DFT results

Pt<sub>7</sub>Ni<sub>2</sub> in P-31m, #162, AFM, alternating (0001) planes
functional: PBEsol+SOC
magnetic moment: 0.00 μ_B/atom

Ti3Fe4Ga in P4/mmm
functional: PBEsol
elastic stiffness coefficient c<sub>44</sub>: 80.39 GPa
Poisson's ratio (Voigt–Reuss–Hill average): 0.290
isotropic aggregate V<sub>P</sub>: 6.809 km s⁻¹
speed of sound (shear waves, polycrystal): 3.700 km s⁻¹
θ<sub>D</sub> from elastic constants: 534.8 K

Li2Ba7Cd2P12O40 in P-1
functional: MS-PBEl
average electron effective mass: 1.13 m0

SnO<sub>2</sub> in Fd-3m, #227
functional: HSE06
computed energy gap: 3.68 eV
expt.: SnO2 (P42/mnm): band gap = 3.6 eV (bulk)

LiGa2PSe2 in I-4m2
functional: PET-OMAD-S (machine-learned potential)
remark: without LO-TO splitting
top zone-centre optical mode: 389 cm-1

LiScO<sub>2</sub> in R-3m, #166
functional: SevenNet-l3i5+D3(BJ) (machine-learned potential)
formation energy per atom: -2.91 eV per atom

LaAgPb<sub>2</sub>Al in I-4m2, #119
functional: LAK
formation energy per atom: -0.10 eV per atom

NaMg<sub>2</sub>AlSeS<sub>3</sub> in Cm, #8, +1% isotropic strain within the (010) plane
functional: mTASK
average electron effective mass: 0.47 m0